δ1-MoN | revTPSS | density of states within about 0.2 eV of the Fermi level: 0.548 states/eV per atom | mean Fermi velocity: 6.346 10⁵ m/s
ZnZr₅ (#189), applied [11̄00]–[112̄0] shear of +0.75% | HSE06 (remark: without LO-TO splitting) | highest zone-center phonon frequency: 206 cm⁻¹
Pt₂SrTi (#65) | r2SCAN+rVV10 | computed band gap: 0.00 eV
BaF₆W (#166) | PBEsol (remark: doubtful: it relaxed to a cell whose proportions differ from the given one's by over 8%; without LO-TO splitting) | highest zone-center phonon frequency: 623 cm⁻¹